| Formula | Space group | Theory | Energy position of the first unoccupied 4f state from r²SCAN+U [eV] | top of the occupied 4f states (r2SCAN+U) [eV] |
|---|---|---|---|---|
| rhombohedral EuSrS2 | R-3m | r2SCAN+U, with Eu²⁺ and U = 5 eV | 11.2 | 0.9 |
| perovskite EuLiH3 | - | r2SCAN+U, with Eu²⁺ and U = 5 eV | 8.7 | -1.4 |
| trigonal EuH2B2O3 | P321 | r2SCAN+U, with Eu²⁺ and U = 5 eV | 12.0 | 1.4 |
| orthorhombic MgEuHF3 | Cmc21 | r2SCAN+U, with Eu²⁺ and U = 5 eV | 12.8 | 2.0 |
| trigonal Eu2SF2 | P-3m1 | r2SCAN+U, with Eu²⁺ and U = 5 eV | 11.9 | 1.4 |
| EuH2S2 | P-3m1 | r2SCAN+U, with Eu²⁺ and U = 5 eV | 11.2 | 0.8 |
| EuCu2Ge2 | I4/mmm | r2SCAN+U, with Eu²⁺ and U = 5 eV | 9.2 | -1.1 |
| Eu2AlS3Br | P21 | r2SCAN+U, with Eu²⁺ and U = 5 eV | 10.7 | 0.5 |
| tetragonal Bi4Eu8H2O | I4/mmm | r2SCAN+U, with Eu²⁺ and U = 5 eV | 8.5 | -1.5 |
| monoclinic SrEuC2O6 | Pm | r2SCAN+U, with Eu²⁺ and U = 5 eV | 12.9 | 2.1 |
| Eu2SeCl2 | P-3m1 | r2SCAN+U, with Eu²⁺ and U = 5 eV | 11.1 | 0.8 |
| monoclinic EuCO2Cl | C2/m | r2SCAN+U, with Eu²⁺ and U = 5 eV | 12.7 | 2.2 |
| monoclinic Al2EuH8 | C2/m | r2SCAN+U, with Eu²⁺ and U = 5 eV | 11.6 | 1.2 |
| trigonal EuO2H2 | P-3m1 | r2SCAN+U, with Eu²⁺ and U = 5 eV | 13.4 | 2.9 |
| trigonal Mg2Eu3P2Br4 | P-3m1 | r2SCAN+U, with Eu²⁺ and U = 5 eV | 9.8 | -0.5 |
| Sr2Eu2Sb2O | I4/mmm | r2SCAN+U, with Eu²⁺ and U = 5 eV | 9.1 | -1.0 |